Calculations on a Hf-on-Al substitution (site 2 of 2) in monoclinic SrAl<sub>4</sub>O<sub>7</sub> (strontium dialuminate) (space group C2/c) (substituted fraction x = 1/8) with GGA-PBEsol yield a total magnetic moment per cell of 0.944 μB and a largest atomic spin magnetic moment of 0.092 μB.

With LAK, we obtain for a Hg-on-Al substitution in orthorhombic Al<sub>2</sub>BiO<sub>8</sub>Sb (space group Cmmm) (substituted fraction x = 1/4) (remark: doubtful) a total magnetic moment per cell of 0.500 μB and a largest atomic spin magnetic moment of 0.115 μB.